Within transition-state theory on PBEsol with r2SCAN+rVV10's prefactor, a single Ru adatom on Cu(111) with Ti in a quarter of its top layer (remark: not checked against measurements; the program warned about an electronic state; the added element's arrangement is assumed) is found to have a k_hop per path along the easiest direction (T = 25 °C) of 0.012 s⁻¹, a k_hop per path along the easiest direction (T = 100 °C) of 10 s⁻¹, a k_hop per path along the easiest direction (T = 250 °C) of 23000 s⁻¹ and a k_hop per path along the easiest direction (T = 400 °C) of 1.6e+06 s⁻¹.